Computed values

When ruthenium deposition on Ru(0001) by thermal ALD cycles of a Ru(butadiene)(PhEt) dose, exposure to O3 and a final H2 step (doses: 10 Pa for 2 s then 100 Pa for 10 s then 100 Pa for 10 s, with 5 s purges, PhEt: ethylbenzene) is calculated with a mean-field microkinetic model on RPBE//rev-vdW-DF2 (worse than guessing on published processes) (remark: this model missed its lab check; the precursor already loosens a ligand as it lands; the model has no sink for the precursor's carbon, so any that stays limits growth; near this end, the lack of growth may be false, as a ligand can't leave in the model), the T_low of the atomic layer deposition window, scanned from 50 to 400 °C is 200 °C.
We ran a mean-field microkinetic model on optB88-vdW//rev-vdW-DF2 (worse than guessing on published processes) on thermal ALD of Rh on Rh(100) from Rh(CH2CHCH2)(CO)2, then H2 (doses: 10 Pa for 2 s then 100 Pa for 10 s, with 5 s purges) (remark: this model missed its lab check; the model has no sink for the precursor's carbon, so any that stays limits growth; saturation is unsure, as dense layers rebuild the surface) and found that its T_low of the atomic layer deposition window, scanned from 50 to 400 °C is 75 °C.
When the thermal Ni(dmap)2/N2H4 ALD process for Ni on Ni(111) (doses: 10 Pa for 2 s then 100 Pa for 10 s, with 5 s purges, dmap: 1-dimethylamino-2-propoxide) is calculated with a mean-field microkinetic model on r²SCAN+rVV10//rev-vdW-DF2 (worse than guessing on published processes) (remark: this model missed its lab check; the model has no sink for the precursor's carbon, so any that stays limits growth; saturation is unsure, as dense layers rebuild the surface), the T_low of the atomic layer deposition window, scanned from 50 to 400 °C is 250 °C.
We ran a mean-field microkinetic model on r²SCAN+rVV10//rev-vdW-DF2 (worse than guessing on published processes) on thermal ALD of Cu on Cu(111) from Cu(hfac)2, then chd (doses: 10 Pa for 2 s then 100 Pa for 10 s, with 5 s purges, chd: 1,3-cyclohexadiene, hfac: hexafluoroacetylacetonate) (remark: this model missed its lab check; the precursor already loosens a ligand as it lands; the model has no sink for the precursor's carbon, so any that stays limits growth; the window has gaps; near this end, deposition starts late, within 200 more cycles) and found that its T_low of the atomic layer deposition window, scanned from 50 to 400 °C is 125 °C.